First-principles data

compound  symmetry  case  functional  remark  result
α-quartz SiO2  P3221  Si vacancy defect neighboring a substitutional P impurity at the Si site, charge state -3  DFT (r2SCAN)  -  Bader effective charge of an individual O atom at a distance of 3.0 Å from the defect center -1.62 e; Bader effective charge of an individual O atom at a distance of 3.1 Å from the defect center -1.62 e; Bader effective charge of an individual Si atom at a distance of 3.5 Å from the defect center 3.17 e; Bader effective charge of an individual O atom at a distance of 4.1 Å from the defect center -1.62 e; Bader effective charge of an individual Si atom at a distance of 4.2 Å from the defect center 3.25 e; partial charge q from Bader analysis of one O atom 4.7 Å away from the defect center, the lower in signed value of 2 types there -1.61 e
bare, unpassivated (-111) surface of the monoclinic polymorph of ZrO2  -  surface O atom (bonded to 3 Zr; 2.5 Å below the surface's top heavy atom; one of 3 alike)  r²SCAN on r²SCAN+rVV10 geometries  -  ground-state partial charge on O from Bader analysis -1.29 e; Q_Bader of O (final state, incl. core-hole charge) -0.81 e
Ru(0001) slab with an ordered (2×2) overlayer of O adatoms in threefold hcp positions (¼ monolayer)  -  O atom (bonded to Ru, and to 2 Ru of the surface) of intact adsorbed RuO4, surface coverage 0.99 nm⁻²  r²SCAN on r²SCAN+rVV10 geometries  partly dissociated, with a bond stretched by over 18%; at best metastable, as a reacted form is lower  ground-state partial charge on O from Bader analysis -0.86 e; Q_Bader of O (final state, incl. core-hole charge) -0.65 e; number of electrons gained by the adsorbate on core-hole formation from Bader analysis, which overestimates the charge transfer 0.82
hydroxylated wz-ZnO(0001) (5.6 μ-OH nm⁻²)  -  surface O atom (bonded to H and Zn; accepting 2 H bonds from O; 0.6 Å above the adsorbate-free surface's top heavy atom) beside intact adsorbed EtOH, surface coverage 0.92 nm⁻²  r²SCAN on r²SCAN+rVV10 geometries  the slab has an unscreened polarization field; at best metastable, as a reacted form is lower; a bond of the surface opens  ground-state partial charge on O from Bader analysis -1.27 e; Q_Bader of O (final state, incl. core-hole charge) -0.77 e
InGaZnO4  P2/m  O vacancy defect neighboring a substitutional Al impurity at the Ga site, q = +2 defect on the O lattice site whose nearest neighbours are 1 Ga (1.94 Å) and 3 In (2.21–2.23 Å), Ga/Zn row-ordered structure  DFT (r2SCAN)  -  Bader effective charge of an individual O atom at a distance of 1.7 Å from the defect center -1.47 e; mean Bader charge on 2 O atoms at 1.9 Å from the defect centre -1.45 e; Bader effective charge of an individual O atom at a distance of 3.0 Å from the defect center -1.43 e; Bader effective charge of an individual In atom at a distance of 3.1 Å from the defect center 1.89 e; mean Bader charge on 2 In atoms at 3.2 Å from the defect centre 1.88 e; mean Bader charge on 2 Ga atoms at 3.3 Å from the defect centre 1.94 e
monoclinic HfO2  P21/c  H interstitial defect neighboring an O vacancy defect, charge -1, on the O site with 4 Hf at 2.14 to 2.25 Å, atom: O with 4 Hf at 2.09 to 2.28 Å, 2.2 Å from the defect  DFT (r2SCAN)  -  ground-state q_Bader(O) -1.35 e; O Bader charge variation ΔQ with respect to the perfect lattice 0.00 e
Si(111), with one OH on each top Si atom  -  surface O atom (bonded to Si, and to Mo of the adsorbate; 0.1 Å below the adsorbate-free surface's top heavy atom) beside the adsorbed product of the step O-H* + MoO2Cl2 → O-MoO2Cl* + HCl, coverage 0.87 per nm²  r²SCAN on r²SCAN+rVV10 geometries  an idealized termination; the product may have lower forms  ground-state partial charge on O from Bader analysis -1.28 e
alpha-Al2O3  R-3c  substitutional Zn impurity at the Al site neighboring a substitutional C impurity at the Al site, charge 0, atom: O with 1 C at 1.28 Å, 1 Zn at 2.06 Å and 1 Al at 2.20 Å, 1.3 Å from the defect  DFT (r2SCAN)  -  ground-state q_Bader(O) -1.34 e; O Bader charge variation ΔQ with respect to the perfect lattice 0.34 e
HfZrO4  Pc  Al on Hf's site next to a vacancy of O, polar orthorhombic phase, Hf and Zr in alternate (001) planes, charge +1, on the O site with 2 Hf at 2.04 to 2.13 Å and 1 Zr at 2.17 Å  DFT (r2SCAN)  -  Bader effective charge of an individual O atom at a distance of 1.8 Å from the defect center -1.45 e; Bader effective charge of an individual O atom at a distance of 2.2 Å from the defect center -1.41 e; Bader effective charge of an individual O atom at a distance of 2.3 Å from the defect center -1.43 e; partial charge q from Bader analysis of one O atom 2.6 Å away from the defect center, the lower in signed value of 2 types there -1.44 e; Bader charge on a single O atom at 2.6 Å from the defect centre, the higher of 2 distinct values there -1.29 e; Bader effective charge of an individual O atom at a distance of 2.8 Å from the defect center -1.32 e
(2×2) phase of fcc-site O on Ir(111) at 1/4 ML coverage  -  surface O atom (bonded to Ir, and to Hf of the adsorbate; 0.8 Å above the adsorbate-free surface's top heavy atom) beside intact adsorbed HfI4, surface coverage 0.98 nm⁻²  r²SCAN on r²SCAN+rVV10 geometries  partly dissociated, with a bond stretched by over 18%; at best metastable, as a reacted form is lower; a bond of the surface opens  ground-state partial charge on O from Bader analysis -0.97 e; Q_Bader of O (final state, incl. core-hole charge) -0.66 e
Mo(110) surface with a 1/2 ML (2×1) oxygen overlayer in threefold sites  -  surface O atom (bonded to 3 Mo, and to Hf of the adsorbate; 0.1 Å above the adsorbate-free surface's top heavy atom; one of 2 alike) beside intact adsorbed HfCl4, surface coverage 0.89 nm⁻²  r²SCAN on r²SCAN+rVV10 geometries  at best metastable, as a reacted form is lower  ground-state partial charge on O from Bader analysis -1.22 e; Q_Bader of O (final state, incl. core-hole charge) -0.81 e